Calculated properties

## Ru₄RhHf₅ [P4/mmm, no. 123], -2% biaxial strain in the (001) plane
DFT (r2SCAN) results
a-axis length: 3.172 Å
lattice constant c: 16.33 Å
density: 14.15 g/cm^3
mean nearest-neighbour distance: 2.765 Å
minimum distance from Rh to its nearest neighbors: 2.791 Å
longest Rh–X distance (X = first-shell neighbor): 2.791 Å

## CH₄N₂Te [P2₁/c, no. 14]
rVV10 results
a-axis length: 4.566 Å
unit-cell parameter b: 7.680 Å
lattice constant c: 13.44 Å
density: 2.461 g/cm^3
mean nearest-neighbour distance: 1.201 Å
lattice parameter β (conventional cell): 100.5 °

## Ag₆Si₂O₇ [C2/m, no. 12]
DFT (r2SCAN) results
a-axis length: 12.83 Å
unit-cell parameter b: 9.780 Å
lattice constant c: 10.60 Å
density: 6.351 g/cm^3
mean nearest-neighbour distance: 1.860 Å
lattice parameter β (conventional cell): 105.8 °
experiment: Ag6Si2O7 (monoclinic, P2/c): density = 6.58 g/cm³ (single crystal)

## C22H17N [C2], at 4 GPa
HSE06+D3 results
a-axis length: 10.33 Å
unit-cell parameter b: 11.12 Å
lattice constant c: 5.592 Å
density: 1.534 g/cm^3
mean nearest-neighbour distance: 1.123 Å
minimum distance from H to its nearest neighbors: 1.074 Å